First-principles data

* AuNi2IO6 (R3): PET-OMat-S (machine-learned potential) volume 12.1 Å³/atom
* Cd4SSe2Te (Pmm2), at 2 GPa: SevenNet-l3i5 (machine-learned potential) volume 29.1 Å³/atom